First-principles data

| Formula | Space group | System | Functional | E_form [eV per atom] |
|---|---|---|---|---|
| B8Er5Rh2 | Cmmm, orthorhombic | non-spin-polarized | r2SCAN | -0.67 |